First-principles data

We ran DD-RSH-CAM+SOC on Y3NbO7 (Cmcm, #63) and found that its theoretical direct band gap is 5.613 eV. When SiAl2C (R-3m) is calculated with DFT (PBEsol), the heat of formation is 0.1 eV per atom. When MgNi6As4 (P-6m2, #187) is calculated with DFT (PBEsol), the D(E) averaged from about 0.4 eV below to about 0.4 eV above E_F is 0.565 states/eV per atom. When Sn2TeS6 (P-31m) is calculated with TASK, the directionally averaged hole effective mass (harmonic mean) is 1.353 m₀.